Simulation summary

| compound | space group | theory | result |
|---|---|---|---|
| ScNi$_{9}$Sn$_{2}$ | No. 123 | DFT (r2SCAN) | local magnetic moment on Sc -0.06 Bohr magnetons |
| K$_{2}$FeIO$_{6}$ | No. 225 | DFT (r2SCAN) | E$_{form}$ -1.20 eV atom⁻¹ |
| Ba$_{2}$Ag$_{3}$BiSb$_{4}$ | No. 115 | r2SCAN+rVV10 | Ba 5d projected DOS at the Fermi level (states/eV per Ba atom) 0.11; Ag 4d projected DOS at the Fermi level (states/eV per Ag atom) 0.039; Bi 6s projected DOS at the Fermi level (states/eV per Bi atom) 0.008; Bi 6p projected DOS at the Fermi level (states/eV per Bi atom) 0.24; Sb 5s projected DOS at the Fermi level (states/eV per Sb atom) 0.031; Sb 5p projected DOS at the Fermi level (states/eV per Sb atom) 0.26 |
| Tl$_{2}$MnPuCl$_{8}$ | No. 2 | r2SCAN+U | volume magnetization μ$_{0M}$ 0.28 T |
| Ba2Se3S | P1 | r2SCAN+rVV10 | E$_{form}$ -1.64 eV atom⁻¹ |
| Zn3Ga2Sn | C2/m | DFT (r2SCAN) | N(E$_{F}$) with SOC 0.37 per eV per atom |
| V$_{2}$Fe$_{3}$Ge$_{2}$ | No. 160 | r2SCAN shifted to the HSE06 gap | long-wavelength index of refraction 5.12; high-frequency dielectric constant ε$_{∞}$ 26.3; index of refraction n for 589 nm light 6.84; zero-frequency electronic birefringence Δn(0) 0.086; birefringence Δn at 589 nm 0.985; direct optical absorption onset E$_{onset}$ at 1 μm⁻¹ 1.58 eV |
| Cs$_{8}$O$_{3}$Cl$_{2}$ | No. 12 | r2SCAN+rVV10 | mean atomic volume 37.8 Å³/atom |
| ScMg$_{5}$Ga$_{6}$ | No. 71 | DFT (r2SCAN) | calculated band gap 0.00 eV |
| Eu$_{2}$GeRuO$_{8}$ | No. 1 | DFT (r2SCAN) | m$_{e}$* at 8° from b 23 m0; conduction-band effective mass at 8° from the a axis 50 m0 |
| ScMgSn | No. 129 | DFT (r2SCAN) | Sc 3d projected DOS at the Fermi level (states/eV per Sc atom) 1.04; Sn 5s projected DOS at the Fermi level (states/eV per Sn atom) 0.014; Sn 5p projected DOS at the Fermi level (states/eV per Sn atom) 0.15 |
| PtSnBi$_{3}$ | No. 12 | r2SCAN+rVV10 | mean net atomic charge of Pt from Bader analysis -1.08 e; mean net atomic charge of Sn from Bader analysis 0.46 e; mean net atomic charge of Bi from Bader analysis 0.21 e |
| Ba2MgAsP | Cmc21 | r2SCAN+rVV10 | bulk-to-shear modulus ratio 1.70; speed of longitudinal sound waves 4.08 km s⁻¹; sound velocity v$_{T}$ (shear mode) 2.34 km s⁻¹; average sound velocity 2.60 km s⁻¹; T$_{D}$ 246 K; minimum lattice contribution to the thermal conductivity 0.49 W/m·K |
| Ag2In4Ga | C2/m | DFT (r2SCAN) | mean Bader atomic volume of silver 20.3 Å^3; mean Bader atomic volume of indium 24.4 Å^3; mean Bader atomic volume of gallium 20.5 Å^3 |
| Ag$_{2}$HgSiO$_{4}$ | No. 42 | DFT (r2SCAN) | number of electrons in occupied 2p states per O atom 5.2; oxygen 2p band centre (filled states only, valence band top at zero) -3.55 eV |
| La$_{3}$RuAg$_{2}$ | No. 10 | DFT (r2SCAN) | shortest La–Ru bond length 2.97 angstrom; shortest La–Ag bond length 3.18 angstrom |